{"formula": "clean Mo(110)", "case": "ordered monolayer of the alcohol C10H5F17O (R-OH → RO* + ½ H2, R = 1H,1H,2H,2H-perfluorodecyl), packing density 2.38 molecules/nm², 1 per supercell", "xc": "rev-vdW-DF2", "remark": "this kind of calculation missed its lab check; such tilts were far too large", "inclination of the molecular tails to the surface normal [degrees]": 56}
{"formula": "clean (110) facet of RuAl", "case": "ordered monolayer of the phosphonic acid C11H23O3P (R-PO(OH)2 → RPO3H* + ½ H2, R = undec-10-enyl), packing density 3.99 molecules/nm², 1 per supercell", "xc": "rev-vdW-DF2", "remark": "this kind of calculation missed its lab check; r2SCAN+rVV10's magnetism here may be an artefact; such tilts were far too large", "inclination of the molecular tails to the surface normal [degrees]": 48}
{"formula": "clean Al(111)", "case": "ordered monolayer of the carboxylic acid C12H22O2 (R-COOH → RCOO* + ½ H2, R = undec-10-enyl), packing density 4.84 molecules/nm², 1 per supercell", "xc": "rev-vdW-DF2", "remark": "this kind of calculation missed its lab check; such tilts were far too large", "inclination of the molecular tails to the surface normal [degrees]": 33}
{"formula": "clean Pt(111)", "case": "ordered monolayer of the phosphonic acid C8H19O3P (R-PO(OH)2 → RPO3* + H2, R = octyl), packing density 3.75 molecules/nm², 1 per supercell", "xc": "rev-vdW-DF2", "remark": "this kind of calculation missed its lab check; such tilts were far too large", "inclination of the molecular tails to the surface normal [degrees]": 48}